Calculated properties

According to PBEsol ΔSCF on r2SCAN+rVV10 geometries, an N atom (bonded to 2 C and Sn, and to Ta of the surface; one of 2 alike) of intact adsorbed Sn(NMe2)4 on adsorbate-free cubic-phase TaN(100) with structural distortion (coverage 0.65 per nm²) (remark: its lab check passed, but had no case like this; the thin slab distorts; the surface is metastable, as it has a lower form; the slab is probably too thin, so it may be 0.4 eV off; at best metastable, as a reacted form is lower) has a core-level N 1s binding energy (from the Fermi level, calibrated to one measured line) of 399.55 eV and a core-level N 1s binding-energy shift (relative to the substrate's own line) of 0.91 eV.
At the HSE06 on r2SCAN geometries level, an In atom (with a share of the trapped electrons; neighbours O at 2.13, 2.14, 2.14, 2.19 and 2.38 Å; nearest metal Zn at 2.88 Å; 2.39 Å from the defect) at an O vacancy holding one H (charge -1; as H on metal; the missing O was bonded to 2 In, 1 Ga and 1 Zn; nearest metals In at 1.7 Å, Ga at 2.0 Å, In at 2.4 Å, Zn at 2.7 Å and Zn at 3.4 Å) in a-InGaZnO$_{4}$ at a low density of 4.75 g/cm³ (remark: such values missed their lab check, which had only other elements; a learned potential made the glass; it may ionize in a larger cell; metals trap two of the electrons, and in HSE06 such forms are almost never as stable as charge +1) shows a quadrupole coupling C_Q of ¹¹⁵In of 179 MHz and a field-gradient asymmetry η of 0.07.
According to HSE06 hybrid DFT, a Zr$_{Al}$-Zn$_{Al}$ pair in corundum (Al$_{2}$O$_{3}$) (charge -1, spin 1/2, about C1 symmetry, nucleus: O with 2 Al at 1.78 to 1.88 Å, 1 Zn at 1.95 Å and 1 Zr at 2.14 Å, 2.14 Å from the atom with the most spin) has a net p spin on the atom (in its PAW sphere) of 0.008 electrons.
At the HISS level, a near-interface hydrogen interstitial in a-Al$_{2}$O$_{3}$/ML-MoS$_{2}$ (6.5 Å into the amorphous Al2O3 from interface 1, bonded to 1 O at charge +1, bonded to 2 Al at charge -1) (remark: one site in one model; shallow levels aren't counted) shows a stable charge across the gap of monolayer MoS2 of 1 e.
According to optB88-vdW//rev-vdW-DF2, RhCl3 adsorbed on Rh(111) with a precoverage of 7.9 NH nm⁻² (1.01 nm² surface supercell) (remark: the same calculation in rev-vdW-DF2 missed its lab check on clean surfaces) has an adsorption energy (negative if bound) of -3.85 eV.
At the r2SCAN+rVV10 on rev-vdW-DF2 geometries level, an ordered monolayer of the phosphonic acid C12H27O3P (R-PO(OH)2 → RPO3H* + ½ H2, R = dodecyl) on bare Re(0001) (5.08 molecules per nm², 1 per cell) (remark: this kind of calculation missed its lab check; such changes were mostly too negative) shows a change in work function on coating of -2.78 eV.
At the LAK on r2SCAN+rVV10 geometries level, N-doped 2H-WS$_{2}$ (P63/mmc) with 1% of S sites substituted (3.7×10²⁰ cm⁻³) (bulk layered crystal, periodic array of neutral dopants, at the undoped r2SCAN+rVV10 lattice, no spin-orbit coupling) (remark: not checked against measurements; the mass is rough, as the band is strongly mixed) shows a band velocity relative to the undoped band's (corrected for the array's band folding, at the Fermi surface) of 0.84.
At the CCSD(T)//ωB97X-D3(BJ) level, the gas-phase dissociative ionization e⁻ + Hf(NH2)3(NMe2) → Hf(NH2)3⁺ + NMe2 + 2 e⁻ (remark: not checked against measurements) shows a thermochemical threshold energy at 0 K of 9.94 eV.
According to RPBE on r2SCAN geometries, W-site Be in amorphous W$_{64}$B$_{20}$N$_{16}$ (mean over sites) (remark: not checked against measurements; a learned potential made the glass; sites were chosen for an easy hop of the host's atom) has a binding energy to a neighbouring W vacancy (positive if they attract) of 0.03 eV, a barrier to hop into a neighbouring W vacancy of 0.17 eV and an activation energy of the vacancy hop relative to W's own (barrier difference less binding) of -0.61 eV.
At the rev-vdW-DF2 level, SiClCH3(ads) → SiCH3(ads) + Cl(ads) on Si-terminated Mo5Si3(110) (remark: this method missed its lab check) shows an activation barrier from the adsorbed reactant of 0.72 eV.
At the r2SCAN+rVV10 level, an M-phase (P21/c) Hf$_{0.5}$Zr$_{0.5}$O$_{2}$ (011) film with 8 layers of metal ions and vacuum on both sides (Hf and Zr in alternate planes, with 1 NH3 taken up on each face per 38 Å² cell) (remark: not checked against measurements; sensitive to the arrangement of H) shows a mean cation Bader charge in cation layer 1 (counted from the face with the higher vacuum level) of 2.63 e, a mean cation Bader charge in cation layer 2 (counted from the face with the higher vacuum level) of 2.65 e, a mean cation Bader charge in cation layer 3 (counted from the face with the higher vacuum level) of 2.66 e, a mean cation Bader charge in cation layer 4 (counted from the face with the higher vacuum level) of 2.66 e, a mean cation Bader charge in cation layer 5 (counted from the face with the higher vacuum level) of 2.66 e and a mean cation Bader charge in cation layer 6 (counted from the face with the higher vacuum level) of 2.66 e.
According to HSE06 band edges on the r2SCAN+rVV10 line-up, a shorted capacitor of polar (Pca21) Hf0.5Zr0.5O2 (001) between N-ended TiN(111) electrodes (8 cation planes thick, ordered alloy, rock-salt TiN strained to fit the film, abrupt single-domain model, polarization counted from cubic fluorite, with 1/2 H added for each outermost cation at its top interface, polarized toward the top interface) (remark: this method missed its lab check; an electrode reconstructed) has an electron barrier (interface that the polarization points away from) of 3.09 eV, an electron barrier (interface that the polarization points toward) of 4.35 eV, a hole barrier (interface that the polarization points away from) of 2.71 eV and a hole barrier (interface that the polarization points toward) of 1.45 eV.
At the DFT (PBEsol) level, the band of the antisymmetric C-H stretch of CH3 bonded to O (the lower in wavenumber of 2 such; one mode per cell) at the reacting site after the step O-H* + O-Hf(OMe)3* → (O)2Hf(OMe)2* + MeOH (earlier: Hf(OMe)4 monomer binds at O-H and loses OMe as MeOH) on SiO$_{2}$ (amorphous, surface OH: 4.1 nm⁻²) (1.5 nm² cell) (remark: not checked against measurements; one small patch, and a learned potential made the glass; the product may have lower forms; rough, from few k-points) shows an infrared intensity (per cell, summed over both in-plane directions) of 13 km/mol.
At the harmonic transition-state theory on rev-vdW-DF2 level, the reaction Al(acac)I2* → Al(acac)I* + I* on Al-terminated Ni2Al3(10-11) (acac: acetylacetonate) (remark: this method missed its lab check on barriers; no saddle, as the path falls straight to the products) shows a log10 of the forward rate constant in s⁻¹ (200 °C) of 12.0, a log10 of the forward rate constant in s⁻¹ (300 °C) of 12.0, a log10 of the forward rate constant in s⁻¹ (400 °C) of 12.1, a log10 of the backward rate constant in s⁻¹ (300 °C, per site at unit coverages) of 6.4 and a log10 of the reaction probability per collision from the gas (300 °C) of 0.0.
According to rev-vdW-DF2, the SiH$_{2}$I$_{2}$* → SiHI$_{2}$* + H* elementary reaction on Si-terminated PtSi ((011) facet, axes b < a < c) with an Cl precoverage of 6.3 per nm² (1.58 nm² cell) (remark: not checked against measurements; the surface itself rearranges) has a reaction energy (each species adsorbed separately) of 0.27 eV.
According to ωB97M-V/SMD//B3LYP-D4, the second intermediate in the aqueous cleavage of the Si-N bond of Si(OH)2F-NHSiH3 (a cluster model of silicon nitride) by OH⁻ with N(CH3)4⁺ (3 further explicit waters, etchant at 1 mol/L, its parts already together, associative path; at this point: adduct) has a Si-N Wiberg bond order (bond to the leaving group) of 0.39, an intrinsic atomic orbital charge on the central Si of 1.88 e and an intrinsic atomic orbital charge on the leaving N of -0.96 e.
At the LAK on r2SCAN geometries level, InAlP2 (P-4m2) with Zn on 3.12% of the In sites (3.4×10²⁰ cm⁻³) (ordered alloy, periodic array of neutral dopants, at the undoped r2SCAN lattice, no spin-orbit coupling) (remark: the same calculation in HSE06 missed its lab check) shows a calculated change in the band gap (undoped host with as many holes in jellium) of 0.013 eV, an optical effective mass (undoped host with as many holes in jellium) of 0.637 m_e and a unscreened plasma energy (undoped host with as many holes in jellium) of 0.858 eV.
At the rev-vdW-DF2 level, CH$_{3}$O(ads) on CH$_{2}$CHCH$_{2}$-precovered Ru(0001) with a CH$_{2}$CHCH$_{2}$ areal density of 2.9 × 10^14 cm⁻² (1.02 nm² cell) (remark: this method missed its lab check on clean surfaces) shows a formation energy (against CH4(g), H2O(g) and H2(g)) of 0.46 eV and a change in adsorption energy from the clean surface (positive if weaker) of 0.12 eV.
At the r2SCAN meta-GGA level, Co substituting for Rh at the coincidence interface of RhAl(110) with O-terminated α-quartz SiO2(0001) (one solute atom per 1.25 nm², matched at 10:6 surface cells, rotated by 0°, SiO2 strained by 0.9% and -1.1%) (remark: this method missed its lab check; an idealized interface, with no sites tried inside the SiO2; the partner has distorted; the conductor would break within itself first; the fracture surfaces are metastable; the bare oxygen-rich face may have a lower form) shows a Rice-Wang change in the work of separation per solute atom (negative if embrittling) (solute on the RhAl fracture surface) of 0.53 eV and a change in the work of separation per area (solute on the RhAl fracture surface) of 0.07 J/m².
At the r2SCAN+rVV10 level, the etch step (*Ge)2GeBr2 + HBr(g) → (*Ge)GeBr3 + *GeH (HBr breaking the Ge-Ge back bond; once the site has reacted with 1 HBr) on Ge(100)(2×1) with two Br atoms per dimer (one on each Ge) (1.28 nm² cell) (remark: includes the strain of a crowded layer) shows a zero-point correction to the activation barrier (from the adsorbed state) of -0.05 eV, a zero-point correction to the transition-state energy (relative to the separated reactants) of -0.03 eV, a zero-point correction to the adsorption energy before reaction of 0.02 eV and a zero-point correction to the reaction energy (from the separated reactants to the product) of 0.06 eV.
According to optB86b-vdW on r2SCAN geometries, Cr diffusion by exchange with a vacancy in Ti$_{3}$SiC$_{2}$ (P6$_{3}$/mmc) (on Si's site, paired with a vacancy of Si) (remark: not checked against measurements) has a solute-vacancy binding energy (positive if they attract) of -0.02 eV.
According to HSE06 on r2SCAN geometries, an Ba atom dissolved interstitially in amorphous La$_{2}$O$_{3}$ (charge +2, Fermi level at mid-gap, mean over cells' lowest sites) (remark: not checked against measurements; a learned potential made the glass; the glass settled further in some cells) has a solution energy (against a free Ba atom) of -4.66 eV.
According to PBEsol + harmonic transition-state theory on rescaled r2SCAN geometries and vibrations, F hopping between interstitial positions in WSi$_{2}$ (I4/mmm) (in the slowest direction, along [001]) (remark: not checked against measurements; most of the impurity would be trapped at vacancies, so a measured diffusivity would be lower) has a log10 of the diffusivity in m²/s (100 °C) of -12.7, a log10 of the diffusivity in m²/s (400 °C) of -9.9, a log10 of the diffusivity in m²/s (800 °C) of -8.7, an activation energy of diffusion (Arrhenius slope at 400 °C) of 0.45 eV and a log10 of the diffusion prefactor D0 in m²/s (400 °C) of -6.6.
At the HSE06 hybrid DFT level, an O vacancy with added H near the interface of nitrided SiO2 on the polar faces of 4H-SiC (0.6 Å into the amorphous SiO2 from interface 2, the C face, (000-1), of 4H-SiC against nitrided SiO2) (remark: one site in one model; its depth differs with its charge) shows a net spin moment (charge state -1) of 0.00 μB, a length of the H atom's shortest bond, to Si (charge state -1) of 1.474 Å and an intrinsic atomic orbital (IAO) charge of the H atom (charge state -1) of -0.20 e.